With r²SCAN ΔSCF on r²SCAN+rVV10 geometries, we obtain for an N atom (bonded to 2 C and Hf, and to Pd of the surface; one of 2 alike) of intact adsorbed Hf(NMe2)4 on clean Pd(111) (areal coverage of 0.95 per square nanometer) (remark: not checked against measurements) a work-function-corrected N 1s BE shift (adsorbate-free surface Φ added) relative to N bonded to 2 C and Hf in gas-phase TDMAHf of 0.04 eV, a N 1s BE shift (initial-state only, adsorbate-free surface WF added, vs. N bound to 2 C and Hf in Hf(NMe2)4 gas) of 2.84 eV and a final-state (screening) part of the N 1s shift (relative to N bonded to 2 C and Hf in gaseous Hf(NMe2)4, after adding the adsorbate-free surface's work function) of -2.80 eV.

Calculations on HF-treated Al$_2$O$_3$(1$\bar{1}$02) (alpha phase, bare before treatment, 0.8 molecules adsorbed per nm²) (simulation cell with a 1.22 nm² cross-section parallel to the surface) with r²SCAN+rVV10 (remark: from a provisional projection) yield an ICOHP_avg,before of retained Al–O back bonds for surface Al that ends up bonded to 1 added F of -5.00 eV and an average Al-O back-bond ICOHP after surface modification (unbroken bonds, surface Al with 1 added F) of -3.98 eV.

Calculations on Pt substituting for Ru in amorphous Ru$_{72}$B$_{28}$ (mean value over the sites sampled) with r²SCAN (remark: not checked against measurements; a learned potential made the glass; sites were chosen for an easy hop of the host's atom) yield an energy barrier for hopping into an adjacent Ru vacancy of 0.61 eV.

Calculations on the reaction Co(CO)3(NO)* → Co(CO)2(NO)* + CO* on Co/Si-terminated CoSi(100) precovered with 12.8 H per nm² (1.17 nm² cell) with harmonic transition-state theory on r²SCAN+rVV10//rev-vdW-DF2 (remark: the same calculation in rev-vdW-DF2 missed its lab check on clean surfaces' barriers; the layer rearranges into a higher form than its reference, and a lower one may exist; an adsorbed state may be short-lived; it may split as it lands; the barrier may be far too high, as the top wasn't joined to the reactant; no saddle, as the path falls straight to the products; the slab's lower magnetic state isn't used; may be too fast, as any rise to the separated fragments isn't counted) yield a 200 °C forward rate constant, log10(k/s⁻¹) of 10.0, a 300 °C forward rate constant, log10(k/s⁻¹) of 10.4 and a 400 °C forward rate constant, log10(k/s⁻¹) of 10.7.